When SrPdPtGe2 (space group I-4m2) is calculated with r²SCAN, the unscreened plasma energy of the conduction electrons is 5.28 eV, the minimum principal-axis bare plasma energy ħω_p,min is 5.12 eV, the lowest plasmon energy is 14.21 eV, the negative of the ratio of the real to the imaginary part of the permittivity at 633 nm is 0.23, the fraction of incident sunlight absorbed by an opaque specimen is 40 % and the daylight transmittance of a 10 nm film is 48 %. We ran r²SCAN on CoSmC2 (space group #38) and found that its unscreened plasma energy of the conduction electrons is 2.14 eV, its minimum principal-axis bare plasma energy ħω_p,min is 2.04 eV, its lowest plasmon energy is 14.41 eV, its fraction of incident sunlight absorbed by an opaque specimen is 56 %, its daylight transmittance of a 10 nm film is 38 % and its hyperbolic window width is 0.00 eV. We ran r²SCAN on Zr2CrZn (space group P4/mmm) and found that its unscreened plasma energy of the conduction electrons is 3.42 eV, its minimum principal-axis bare plasma energy ħω_p,min is 2.55 eV, its lowest plasmon energy is 16.11 eV, its fraction of incident sunlight absorbed by an opaque specimen is 45 %, its daylight transmittance of a 10 nm film is 21 % and its hyperbolic window width is 0.00 eV. We ran r²SCAN on TaFe4Ag (space group F-43m) and found that its unscreened plasma energy of the conduction electrons is 3.63 eV, its lowest plasmon energy is 8.66 eV, its negative of the ratio of the real to the imaginary part of the permittivity at 633 nm is 0.01, its fraction of incident sunlight absorbed by an opaque specimen is 38 %, its daylight transmittance of a 10 nm film is 20 % and its average imaginary part of the interband relative permittivity (800–2500 nm) is 54. We ran r²SCAN on Co2HfMg (space group #123) and found that its unscreened plasma energy of the conduction electrons is 3.63 eV, its minimum principal-axis bare plasma energy ħω_p,min is 2.47 eV, its lowest plasmon energy is 14.24 eV, its fraction of incident sunlight absorbed by an opaque specimen is 47 %, its daylight transmittance of a 10 nm film is 21 % and its hyperbolic window width is 0.00 eV. We ran r²SCAN on Sn11Y5 (space group #71) and found that its unscreened plasma energy of the conduction electrons is 4.12 eV, its minimum principal-axis bare plasma energy ħω_p,min is 2.51 eV, its lowest plasmon energy is 13.99 eV, its negative of the ratio of the real to the imaginary part of the permittivity at 633 nm is 0.36, its fraction of incident sunlight absorbed by an opaque specimen is 34 % and its daylight transmittance of a 10 nm film is 21 %. When Ru2LuSi2 (space group #139) is calculated with r²SCAN, the unscreened plasma energy of the conduction electrons is 4.68 eV, the minimum principal-axis bare plasma energy ħω_p,min is 4.32 eV, the lowest plasmon energy is 18.46 eV, the fraction of incident sunlight absorbed by an opaque specimen is 47 %, the daylight transmittance of a 10 nm film is 31 % and the hyperbolic window width is 0.00 eV. When Ru5Ta2Ge (space group #55) is calculated with r²SCAN, the unscreened plasma energy of the conduction electrons is 3.18 eV, the minimum principal-axis bare plasma energy ħω_p,min is 2.43 eV, the fraction of incident sunlight absorbed by an opaque specimen is 44 %, the daylight transmittance of a 10 nm film is 16 %, the hyperbolic window width is 0.00 eV and the average imaginary part of the interband relative permittivity (800–2500 nm) is 37. We ran r²SCAN on In3Rh2Ti3 (space group #189) and found that its unscreened plasma energy of the conduction electrons is 2.48 eV, its minimum principal-axis bare plasma energy ħω_p,min is 1.81 eV, its lowest plasmon energy is 13.41 eV, its fraction of incident sunlight absorbed by an opaque specimen is 41 %, its daylight transmittance of a 10 nm film is 21 % and its hyperbolic window width is 0.00 eV. We ran r²SCAN on La3Si2O (space group #15) and found that its unscreened plasma energy of the conduction electrons is 1.86 eV, its minimum principal-axis bare plasma energy ħω_p,min is 1.40 eV, its lowest plasmon energy is 13.12 eV, its fraction of incident sunlight absorbed by an opaque specimen is 56 %, its daylight transmittance of a 10 nm film is 29 % and its hyperbolic window width is 0.00 eV. We ran r²SCAN on Re3V2Ti (space group #123) and found that its unscreened plasma energy of the conduction electrons is 5.96 eV, its minimum principal-axis bare plasma energy ħω_p,min is 5.72 eV, its lowest plasmon energy is 12.69 eV, its fraction of incident sunlight absorbed by an opaque specimen is 39 %, its daylight transmittance of a 10 nm film is 18 % and its hyperbolic window width is 0.00 eV. We ran r²SCAN on Rh2RuScB (space group #123) and found that its unscreened plasma energy of the conduction electrons is 4.15 eV, its minimum principal-axis bare plasma energy ħω_p,min is 3.76 eV, its lowest plasmon energy is 13.64 eV, its fraction of incident sunlight absorbed by an opaque specimen is 47 %, its daylight transmittance of a 10 nm film is 17 % and its hyperbolic window width is 0.00 eV. We ran r²SCAN on Mg4Pd5Sn (space group P4/mmm) and found that its unscreened plasma energy of the conduction electrons is 6.46 eV, its minimum principal-axis bare plasma energy ħω_p,min is 5.87 eV, its lowest plasmon energy is 12.11 eV, its negative of the ratio of the real to the imaginary part of the permittivity at 633 nm is 1.4, its fraction of incident sunlight absorbed by an opaque specimen is 26 % and its daylight transmittance of a 10 nm film is 47 %. When Ag2Mg3Ba (space group #191) is calculated with r²SCAN, the unscreened plasma energy of the conduction electrons is 4.05 eV, the minimum principal-axis bare plasma energy ħω_p,min is 3.17 eV, the lowest plasmon energy is 8.51 eV, the negative of the ratio of the real to the imaginary part of the permittivity at 633 nm is 1.2, the fraction of incident sunlight absorbed by an opaque specimen is 25 % and the daylight transmittance of a 10 nm film is 35 %. When Mg3ZrCu8 (space group P3m1) is calculated with r²SCAN, the unscreened plasma energy of the conduction electrons is 3.72 eV, the minimum principal-axis bare plasma energy ħω_p,min is 3.23 eV, the lowest plasmon energy is 12.17 eV, the negative of the ratio of the real to the imaginary part of the permittivity at 633 nm is 0.77, the fraction of incident sunlight absorbed by an opaque specimen is 28 % and the daylight transmittance of a 10 nm film is 25 %. When PdSc2Ge (space group #11) is calculated with r²SCAN, the unscreened plasma energy of the conduction electrons is 1.83 eV, the minimum principal-axis bare plasma energy ħω_p,min is 0.87 eV, the lowest plasmon energy is 13.69 eV, the negative of the ratio of the real to the imaginary part of the permittivity at 633 nm is 0.04, the fraction of incident sunlight absorbed by an opaque specimen is 45 % and the daylight transmittance of a 10 nm film is 29 %. We ran r²SCAN on AuAg3 (space group #59) and found that its unscreened plasma energy of the conduction electrons is 8.10 eV, its negative of the ratio of the real to the imaginary part of the permittivity at 633 nm is 4.7, its fraction of incident sunlight absorbed by an opaque specimen is 13 %, its daylight transmittance of a 10 nm film is 55 %, its hyperbolic window width is 0.00 eV and its average imaginary part of the interband relative permittivity (800–2500 nm) is 19. We ran r²SCAN on Mg4Sr3 (space group #139) and found that its unscreened plasma energy of the conduction electrons is 4.36 eV, its minimum principal-axis bare plasma energy ħω_p,min is 4.01 eV, its lowest plasmon energy is 9.00 eV, its negative of the ratio of the real to the imaginary part of the permittivity at 633 nm is 1.1, its fraction of incident sunlight absorbed by an opaque specimen is 27 % and its daylight transmittance of a 10 nm film is 39 %. When Sc4C2SbSe (space group #187) is calculated with r²SCAN, the unscreened plasma energy of the conduction electrons is 3.32 eV, the minimum principal-axis bare plasma energy ħω_p,min is 0.56 eV, the lowest plasmon energy is 17.44 eV, the fraction of incident sunlight absorbed by an opaque specimen is 54 %, the daylight transmittance of a 10 nm film is 30 % and the hyperbolic window width is 0.11 eV. We ran r²SCAN on Mg4Sr (space group #87) and found that its unscreened plasma energy of the conduction electrons is 4.83 eV, its minimum principal-axis bare plasma energy ħω_p,min is 4.61 eV, its lowest plasmon energy is 9.89 eV, its negative of the ratio of the real to the imaginary part of the permittivity at 633 nm is 1.7, its fraction of incident sunlight absorbed by an opaque specimen is 22 % and its daylight transmittance of a 10 nm film is 31 %. When BaIrIn (space group P21/c) is calculated with r²SCAN, the unscreened plasma energy of the conduction electrons is 2.37 eV, the minimum principal-axis bare plasma energy ħω_p,min is 1.71 eV, the lowest plasmon energy is 9.94 eV, the fraction of incident sunlight absorbed by an opaque specimen is 50 %, the daylight transmittance of a 10 nm film is 39 % and the hyperbolic window width is 0.00 eV. We ran r²SCAN on Pt3PdSi4 (space group #6) and found that its unscreened plasma energy of the conduction electrons is 4.81 eV, its minimum principal-axis bare plasma energy ħω_p,min is 4.26 eV, its lowest plasmon energy is 20.23 eV, its fraction of incident sunlight absorbed by an opaque specimen is 50 %, its daylight transmittance of a 10 nm film is 30 % and its hyperbolic window width is 0.00 eV. When Pt2IrNi (space group #65) is calculated with r²SCAN, the unscreened plasma energy of the conduction electrons is 7.50 eV, the minimum principal-axis bare plasma energy ħω_p,min is 6.90 eV, the negative of the ratio of the real to the imaginary part of the permittivity at 633 nm is 0.85, the fraction of incident sunlight absorbed by an opaque specimen is 23 %, the daylight transmittance of a 10 nm film is 16 % and the hyperbolic window width is 0.00 eV. When Pd5Se (space group C2/m) is calculated with r²SCAN, the unscreened plasma energy of the conduction electrons is 4.16 eV, the minimum principal-axis bare plasma energy ħω_p,min is 3.59 eV, the negative of the ratio of the real to the imaginary part of the permittivity at 633 nm is 0.38, the fraction of incident sunlight absorbed by an opaque specimen is 36 %, the daylight transmittance of a 10 nm film is 23 % and the hyperbolic window width is 0.00 eV.